DFT results

Compound, Case, Method, Remark, Result
methylated amorphous SiO2 with 2.8 × 10¹⁴ Si-CH3/cm² and 1.4 × 10¹⁴ OH/cm² (SiOCH model), "reaction C2H3O2* + H* → AcOH at a full inhibitor layer of acetic acid (bound by AcOH + OH* → C2H3O2* + H2O; 0.7 per nm²), supercell area of 1.45 nm²", optB88-vdW//r2SCAN+rVV10, r2SCAN+rVV10 missed its lab check on layers' densities and losses; a lower path may exist; one patch of a glass that a learned potential made; the products lie above the transition state; the saddle may be that of another motion; the slab may have a lower form, Ea 0.86 eV
Si(001)-2x1:H, "reaction GeH4(g) + H* → GeH3* + H2(g) (exchange with a surface group; the molecule's Ge atom gives one of its own H atoms to the leaving group, and takes the surface's) at a surface Si atom, surface supercell of 2.36 nm²", ωB97M-V//r2SCAN+rVV10, not checked against measurements, "ΔE‡ (from the adsorbed state) 2.27 eV; ΔETS with reactants at infinite separation as reference 2.00 eV; reverse activation energy from the adsorbed products 2.29 eV; overall barrier height, largest energy difference between any state and a later, higher one, counting desorption 2.27 eV"
otherwise clean 1 ML Ge/Si(001)-(2×1), "reaction Cl* + H* → HCl(g) (recombinative desorption) at the two atoms of one dimer (Ge-Cl and Ge-H), surface supercell of 2.36 nm²", r2SCAN+rVV10, this method missed its lab check on barriers, "Ea 1.65 eV; reverse activation energy from the adsorbed products 0.03 eV; overall barrier height, largest energy difference between any state and a later, higher one, counting desorption 1.96 eV"
amorphous Si3N4 with NH2 and NH surface densities of 4.3 and 4.3 nm⁻², "etch step (*N)3SiF + H2O(g) → (*N)2SiF(OH) + *NH (H2O breaking the Si-N back bond), cleavage of the 1.74 Å bond of the Si initially coordinated by F at 1.61 Å and N at 1.74, 1.74 and 1.75 Å, cell area 1.16 nm²", HSE06-D3(BJ)//r2SCAN+rVV10, "r2SCAN+rVV10 missed its lab check on barriers; a lower path may exist; its edge-sharing tetrahedra may be unusually reactive; one patch of a glass that a learned potential made; one site of one small amorphous model; the surface is metastable, as it has a lower form", barrier height ΔE‡ above the adsorbed pre-reaction complex 2.24 eV; saddle-point energy relative to the separated-reactant asymptote 1.66 eV; backward barrier 2.30 eV
m-HfO2(-111) fluorinated to 18.3 F per nm², "ligand transfer F* + HCl → Cl* + HF, which hands Cl to a top Hf atom (originally bonded to 5 F and 3 O), cell area 1.31 nm²", HSE06-D3(BJ)//r2SCAN+rVV10, "r2SCAN+rVV10 missed its lab check on barriers; no saddle was found; the ligand ends on another atom; the starting site has a lower form; the surface is metastable, as it has a lower form", barrier height measured from the adsorbed state 0.68 eV
a-Al2O3 with a surface OH coverage of 7.2 per nm², "reaction OctPO3H2 → C8H18O3P* + H* (by O-H scission; OctPO3H2 = octylphosphonic acid), supercell area of 2.22 nm²", r2SCAN+rVV10, this method missed its lab check on barriers; includes a surface proton's move; one patch of a glass that a learned potential made; other bonds change too; the slab has a lower form, barrier height measured from the adsorbed state 0.68 eV